First-principles data

Q: What does r²SCAN+rVV10 give for K2Cu2PuTe4 (C2/m)?
A: The K 3p orbital occupancy per atom is 6.0, the occupied K 3p band center relative to the Fermi level is -14.39 eV, the Cu 3d orbital occupancy per atom is 9.8, the occupied Cu 3d band center relative to the Fermi level is -2.29 eV, the Pu 6d orbital occupancy per atom is 2.4 and the Pu 5f orbital occupancy per atom is 5.3.

Task: estimate the r²SCAN result for YMg5Rh (Cmcm).
Answer: Y 4d orbital occupancy per atom 2.4, occupied Y 4d band center relative to the Fermi level -1.90 eV, Rh 4d orbital occupancy per atom 8.8 and occupied Rh 4d band center relative to the Fermi level -2.29 eV

Task: estimate the r²SCAN+rVV10 result for monoclinic C18H13BrN2O2 (Pc).
Answer: N 2p orbital occupancy per atom 3.3, DOS-weighted average of E − E_VBM over occupied N 2p states -5.82 eV, Br 4p orbital occupancy per atom 5.0 and DOS-weighted average of E − E_VBM over occupied Br 4p states -3.07 eV

Task: estimate the r²SCAN+rVV10 result for monoclinic Ca2CeThP4 (P2/m).
Answer: P 3p orbital occupancy per atom 4.1 and DOS-weighted average of E − E_VBM over occupied P 3p states -1.29 eV

Q: What does r²SCAN give for Ba3Pt2Zn4 (C2/m)?
A: The Ba 5p orbital occupancy per atom is 6.0, the occupied Ba 5p band center relative to the Fermi level is -13.85 eV, the Pt 5d orbital occupancy per atom is 9.5, the occupied Pt 5d band center relative to the Fermi level is -2.88 eV, the Zn 3d orbital occupancy per atom is 10 and the occupied Zn 3d band center relative to the Fermi level is -7.48 eV.

Task: estimate the r²SCAN result for orthorhombic CaTiS3 (Pnma).
Answer: Ti 3d orbital occupancy per atom 2.6, S 3p orbital occupancy per atom 4.9 and DOS-weighted average of E − E_VBM over occupied S 3p states -2.43 eV

Q: What does r²SCAN+rVV10 give for tetragonal AcOAt (P4/nmm)?
A: The Ac 6d orbital occupancy per atom is 1.2, the DOS-weighted average of E − E_VBM over occupied Ac 6d states is -2.36 eV, the Ac 5f orbital occupancy per atom is 0.4, the DOS-weighted average of E − E_VBM over occupied Ac 5f states is -1.76 eV, the O 2p orbital occupancy per atom is 4.6 and the DOS-weighted average of E − E_VBM over occupied O 2p states is -2.24 eV.

Task: estimate the r²SCAN result for orthorhombic Sc3PdO (Cmcm).
Answer: Sc 3d orbital occupancy per atom 1.7, occupied Sc 3d band center relative to the Fermi level -1.92 eV, Pd 4d orbital occupancy per atom 9.2, occupied Pd 4d band center relative to the Fermi level -3.72 eV, O 2p orbital occupancy per atom 5.0 and occupied O 2p band center relative to the Fermi level -6.38 eV

Task: estimate the r²SCAN result for Pd5AuP2 (Immm).
Answer: Pd 4d orbital occupancy per atom 9.1, occupied Pd 4d band center relative to the Fermi level -3.49 eV, Au 5d orbital occupancy per atom 9.8, occupied Au 5d band center relative to the Fermi level -3.84 eV, P 3p orbital occupancy per atom 3.4 and occupied P 3p band center relative to the Fermi level -5.35 eV

Task: estimate the r²SCAN result for Ca2Rh3Si (P63/mmc).
Answer: Rh 4d orbital occupancy per atom 8.6, occupied Rh 4d band center relative to the Fermi level -2.22 eV, Si 3p orbital occupancy per atom 2.8 and occupied Si 3p band center relative to the Fermi level -3.83 eV

Task: estimate the r²SCAN result for hexagonal EuPd2Pt3 (P6/mmm).
Answer: Eu 5d orbital occupancy per atom 1.6, occupied Eu 5d band center relative to the Fermi level -3.16 eV, Eu 4f orbital occupancy per atom 6.8, occupied Eu 4f band center relative to the Fermi level -0.31 eV, Pd 4d orbital occupancy per atom 9.2 and occupied Pd 4d band center relative to the Fermi level -2.83 eV

Task: estimate the r²SCAN result for tetragonal Mn2Rh9Ir (P4/mmm).
Answer: Mn 3d orbital occupancy per atom 5.5, occupied Mn 3d band center relative to the Fermi level -2.83 eV, Rh 4d orbital occupancy per atom 8.2, occupied Rh 4d band center relative to the Fermi level -2.96 eV, Ir 5d orbital occupancy per atom 7.8 and occupied Ir 5d band center relative to the Fermi level -3.75 eV